DFT results

a-In-Ga-O (cation ratio In:Ga = 2:1), O atom (neighbours Ga at 1.88 Å (which has 4 O), In at 2.10 Å (5 O), In at 2.12 Å (5 O); 3.07 Å from the defect) at an O vacancy holding one H (charge -1; as H on metal; the missing O was bonded to 2 In and 1 Ga; nearest metals Ga at 1.9 Å, In at 2.2 Å, In at 2.3 Å, In at 3.0 Å and In at 3.6 Å) by LAK on r2SCAN geometries (remark: such values missed their lab check; a learned potential made the glass; it may ionize in a larger cell; metals trap two of the electrons, and in HSE06 such forms are almost never as stable as charge +1; includes a lasting rearrangement of the glass) => ¹⁷O quadrupolar coupling constant C_Q 4.12 MHz, η$_Q$ 0.19
a-Ga-Zn-O (cation ratio Ga:Zn = 1:1), O atom (bonded to 2 Ga and 1 Zn; 3.24 Å from the defect) at interstitial H (charge +1; as a hydroxyl; nearest metals Ga at 2.4 Å, Ga at 2.5 Å, Ga at 2.6 Å, Zn at 2.9 Å and Zn at 3.1 Å) by r²SCAN (remark: such values missed their lab check; a learned potential made the glass; includes a lasting rearrangement of the glass) => ¹⁷O quadrupolar coupling constant C_Q 5.40 MHz, η$_Q$ 0.44
a-In-Zn-O (cation ratio In:Zn = 1:2), O atom (bonded to 1 In and 3 Zn; 3.14 Å from the defect) at an O vacancy holding one H (charge +1; as H on metal; the missing O was bonded to 5 Zn; nearest metals Zn at 1.9 Å, Zn at 2.0 Å, Zn at 2.1 Å, Zn at 2.4 Å and Zn at 2.5 Å) by HSE06 on r2SCAN geometries (remark: such values missed their lab check; a learned potential made the glass) => ¹⁷O quadrupolar coupling constant C_Q 1.76 MHz
a-In-Zn-O (cation ratio In:Zn = 1:5), O atom (bonded to 1 In and 3 Zn at 1.93 to 2.23 Å), defect-free quenched configuration #6 by r²SCAN (remark: such values missed their lab check; a learned potential made the glass) => ¹⁷O quadrupolar coupling constant C_Q -1.83 MHz, η$_Q$ 0.41
amorphous InGaZnO_x (In/Ga/Zn molar ratio 1/4/1), O atom (bonded to 2 In and 1 Ga; 2.77 Å from the defect) at interstitial H (charge -1; as H on metal; nearest metals Ga at 1.8 Å, In at 1.9 Å, Ga at 2.2 Å, Ga at 3.2 Å and Ga at 3.3 Å) by LAK on r2SCAN geometries (remark: such values missed their lab check; a learned potential made the glass; usually not the lowest form at this charge; includes a lasting rearrangement of the glass) => ¹⁷O quadrupolar coupling constant C_Q 4.95 MHz
amorphous InGaZnO_x (In/Ga/Zn molar ratio 2/1/3), O atom (bonded to 1 In, 1 Ga and 1 Zn; 2.80 Å from the defect) at an O vacancy (charge +2; the missing O was bonded to 2 In and 2 Zn; nearest metals In at 2.3 Å, In at 2.6 Å, Zn at 2.7 Å, Zn at 3.0 Å and Zn at 3.1 Å) by HSE06 on r2SCAN geometries (remark: such values missed their lab check; a learned potential made the glass) => ¹⁷O quadrupolar coupling constant C_Q 5.64 MHz
amorphous InGaZnO_x (In/Ga/Zn molar ratio 10/1/1), O atom (bonded to 3 In at 2.02 to 2.11 Å), defect-free quenched configuration #6 by r²SCAN (remark: such values missed their lab check; a learned potential made the glass) => ¹⁷O quadrupolar coupling constant C_Q 3.95 MHz, η$_Q$ 0.35
a-In-Ga-O (cation ratio In:Ga = 1:2), O atom (bonded to 1 In and 2 Ga; 3.01 Å from the defect) at interstitial H (charge +1; as a hydroxyl; nearest metals Ga at 2.4 Å, In at 2.6 Å, In at 2.7 Å, In at 3.0 Å and Ga at 3.1 Å) by HSE06 on r2SCAN geometries (remark: such values missed their lab check; a learned potential made the glass) => ¹⁷O quadrupolar coupling constant C_Q 4.83 MHz
amorphous Ga-Zn oxide (Ga:Zn = 1:5), O atom (bonded to 1 Ga and 3 Zn; 2.55 Å from the defect) (the higher in coupling of 2 such) at an O vacancy with one H 2.4 Å away (charge -1; as H on metal; the missing O was bonded to 4 Zn; the metals nearest to the vacant site are Zn at 1.6 Å, Zn at 1.6 Å, Zn at 1.8 Å, Zn at 2.3 Å and Zn at 3.2 Å) by r²SCAN (remark: such values missed their lab check; a learned potential made the glass; the structure isn't a minimum in HSE06; it may ionize in a larger cell; metals trap two of the electrons, and in HSE06 such forms are almost never as stable as charge +1) => ¹⁷O quadrupolar coupling constant C_Q 3.34 MHz, η$_Q$ 0.60
amorphous In-Ga-Zn oxide (In:Ga:Zn = 2:1:1), O atom (bonded to 1 In and 2 Ga; to 2 In and 2 Ga without the defect; 2.29 Å from the defect) at interstitial H (charge -1; as a hydroxyl; nearest metals In at 2.4 Å, Ga at 2.5 Å, In at 2.8 Å, In at 2.8 Å and In at 3.2 Å) by r²SCAN (remark: such values missed their lab check; a learned potential made the glass; it may ionize in a larger cell; metals trap two of the electrons, and in HSE06 such forms are almost never as stable as charge +1; includes a lasting rearrangement of the glass; the sign means little, as η is near 1) => ¹⁷O quadrupolar coupling constant C_Q -3.46 MHz, η$_Q$ 0.91
amorphous In$_2$O$_3$ (a-In$_2$O$_3$), O atom (bonded to 4 In; 3.28 Å from the defect) at interstitial H (charge +1; as a hydroxyl; nearest metals In at 2.4 Å, In at 2.4 Å, In at 2.5 Å, In at 2.7 Å and In at 3.5 Å) by HSE06 on r2SCAN geometries (remark: such values missed their lab check; a learned potential made the glass; the structure isn't a minimum in HSE06) => ¹⁷O quadrupolar coupling constant C_Q 2.12 MHz
a-Ga-Zn-O (cation ratio Ga:Zn = 2:1), O atom (bonded to 2 Ga and 1 Zn; 3.56 Å from the defect) at interstitial H (charge -1; as a hydroxyl; nearest metals Ga at 2.4 Å, Zn at 2.4 Å, Zn at 2.5 Å, Ga at 3.0 Å and Ga at 3.4 Å) by LAK on r2SCAN geometries (remark: such values missed their lab check; a learned potential made the glass; metals trap two of the electrons; includes a lasting rearrangement of the glass) => ¹⁷O quadrupolar coupling constant C_Q 3.62 MHz
amorphous InGaZnO_x (In/Ga/Zn molar ratio 5/1/6), O atom (neighbours Zn at 1.92 Å (which has 4 O), Zn at 1.96 Å (4 O), Zn at 2.01 Å (4 O), Ga at 2.10 Å (3 O); 3.09 Å from the defect) at an O vacancy holding one H (charge -1; as H on metal; the missing O was bonded to 2 In and 1 Ga; nearest metals Ga at 1.6 Å, In at 1.7 Å, In at 2.4 Å, Zn at 3.3 Å and Zn at 3.7 Å) by LAK on r2SCAN geometries (remark: such values missed their lab check; a learned potential made the glass; it may ionize in a larger cell; metals trap two of the electrons, and in HSE06 such forms are almost never as stable as charge +1) => ¹⁷O quadrupolar coupling constant C_Q 1.75 MHz, η$_Q$ 0.58
amorphous In-Zn oxide (In:Zn = 5:1), O atom (bonded to 3 In; 2.72 Å from the defect) at interstitial H (charge +1; as a hydroxyl; nearest metals In at 2.6 Å, In at 2.6 Å, In at 2.6 Å, In at 2.8 Å and In at 3.4 Å) by r²SCAN (remark: such values missed their lab check; a learned potential made the glass) => ¹⁷O quadrupolar coupling constant C_Q 4.82 MHz, η$_Q$ 0.16
amorphous InGaZnO_x (In/Ga/Zn molar ratio 3/2/1), O atom (bonded to 2 In and 1 Ga; 3.15 Å from the defect) at interstitial H (charge -1; as H on metal; nearest metals In at 1.8 Å, Zn at 2.1 Å, Ga at 2.7 Å, Zn at 3.1 Å and Ga at 3.5 Å) by LAK on r2SCAN geometries (remark: such values missed their lab check; a learned potential made the glass; usually not the lowest form at this charge) => ¹⁷O quadrupolar coupling constant C_Q 5.34 MHz
amorphous InGaZnO_x (In/Ga/Zn molar ratio 1/1/2), O atom (bonded to 3 In and 1 Zn; 2.81 Å from the defect) at an O vacancy (charge +2; the missing O was bonded to 2 In and 2 Zn; nearest metals Zn at 2.3 Å, In at 2.3 Å, In at 2.4 Å, Zn at 2.9 Å and Zn at 3.2 Å) by r²SCAN (remark: such values missed their lab check; a learned potential made the glass; includes a lasting rearrangement of the glass) => ¹⁷O quadrupolar coupling constant C_Q 1.91 MHz, η$_Q$ 0.63
amorphous InGaZnO_x (In/Ga/Zn molar ratio 1/2/1), O atom (bonded to 2 Ga and 1 Zn; 3.98 Å from the defect) at interstitial H (charge +1; as a hydroxyl; nearest metals Ga at 2.4 Å, Zn at 2.6 Å, Ga at 2.7 Å, Ga at 3.3 Å and In at 3.4 Å) by HSE06 on r2SCAN geometries (remark: such values missed their lab check; a learned potential made the glass) => ¹⁷O quadrupolar coupling constant C_Q 5.45 MHz
a-In-Ga-O (cation ratio In:Ga = 1:5), O atom (bonded to 3 Ga; 3.09 Å from the defect) at an O vacancy (charge 0; the missing O was bonded to 4 Ga; nearest metals Ga at 1.9 Å, Ga at 1.9 Å, Ga at 2.4 Å, Ga at 2.8 Å and Ga at 3.1 Å) by HSE06 on r2SCAN geometries (remark: such values missed their lab check; a learned potential made the glass; includes a lasting rearrangement of the glass) => ¹⁷O quadrupolar coupling constant C_Q 5.63 MHz
a-Ga-Zn-O (cation ratio Ga:Zn = 1:2), O atom (bonded to 4 Zn; to 1 Ga and 3 Zn without the defect; 2.68 Å from the defect) at an O vacancy (charge +2; the missing O was bonded to 1 Ga and 2 Zn; nearest metals Zn at 1.7 Å, Ga at 2.6 Å, Zn at 3.1 Å, Zn at 3.2 Å and Ga at 3.3 Å) by LAK on r2SCAN geometries (remark: such values missed their lab check; a learned potential made the glass) => ¹⁷O quadrupolar coupling constant C_Q 4.56 MHz
amorphous InGaZnO$_4$ with a low mass density of 5.53 g cm⁻³, O atom (bonded to 1 Ga and 2 Zn; 3.67 Å from the defect) at an O vacancy with one H 2.6 Å away (charge -1; as H on metal; the missing O was bonded to 2 In and 1 Zn; the metals nearest to the vacant site are In at 1.5 Å, In at 1.9 Å, Zn at 3.3 Å, Zn at 3.4 Å and Zn at 3.5 Å) by HSE06 on r2SCAN geometries (remark: such values missed their lab check; a learned potential made the glass; the structure isn't a minimum in HSE06; metals trap two of the electrons, and in HSE06 such forms are almost never as stable as charge +1) => ¹⁷O quadrupolar coupling constant C_Q -4.80 MHz
amorphous InGaZnO_x (In/Ga/Zn molar ratio 5/1/3), O atom (bonded to 3 In and 1 Zn; 3.70 Å from the defect) at an O vacancy holding one H (charge -1; as H on metal; the missing O was bonded to 4 In; nearest metals In at 1.8 Å, In at 1.9 Å, In at 2.1 Å, In at 2.8 Å and Ga at 3.7 Å) by HSE06 on r2SCAN geometries (remark: such values missed their lab check; a learned potential made the glass; it may ionize in a larger cell; metals trap two of the electrons, and in HSE06 such forms are almost never as stable as charge +1) => ¹⁷O quadrupolar coupling constant C_Q -1.04 MHz
a-Ga-Zn-O (cation ratio Ga:Zn = 5:1), O atom (of a hydroxyl; neighbours Ga at 2.01 Å (which has 5 O), Ga at 2.11 Å (5 O), Zn at 2.19 Å (4 O); H at 0.967 Å; 0.97 Å from the defect) at interstitial H (charge -1; as a hydroxyl; nearest metals Ga at 2.5 Å, Zn at 2.6 Å, Ga at 2.7 Å, Zn at 2.8 Å and Ga at 3.0 Å) by LAK on r2SCAN geometries (remark: such values missed their lab check; a learned potential made the glass; metals trap two of the electrons) => ¹⁷O quadrupolar coupling constant C_Q -6.64 MHz, η$_Q$ 0.28
amorphous InGaZnO_x (In/Ga/Zn molar ratio 3/1/1), O atom (bonded to 1 In and 2 Ga; 2.83 Å from the defect) at an O vacancy (charge +2; the missing O was bonded to 3 In and 1 Zn; nearest metals Zn at 2.1 Å, In at 2.3 Å, In at 2.4 Å, In at 2.6 Å and Ga at 3.8 Å) by r²SCAN (remark: such values missed their lab check; a learned potential made the glass) => ¹⁷O quadrupolar coupling constant C_Q 3.54 MHz, η$_Q$ 0.65
a-In-Zn-O (cation ratio In:Zn = 1:3), O atom (bonded to 2 In and 2 Zn; 3.14 Å from the defect) at an O vacancy (charge 0; the missing O was bonded to 2 In and 2 Zn; nearest metals Zn at 1.8 Å, In at 2.2 Å, In at 2.2 Å, Zn at 2.4 Å and Zn at 3.1 Å) by HSE06 on r2SCAN geometries (remark: such values missed their lab check; a learned potential made the glass; it may ionize in a larger cell) => ¹⁷O quadrupolar coupling constant C_Q 3.86 MHz